Simulation summary

formula	symmetry	system	theory	D(E) averaged from about 0.4 eV below to about 0.4 eV above E_F [states/eV per atom]
ordered Si1.5Ge0.5C	No. 44	B on the C site, 10% B	LDA	0.093
Ge2Si3C3Sn2	No. 160	In on the Ge site (site 2 of 2), 12.5% In	r²SCAN	0.093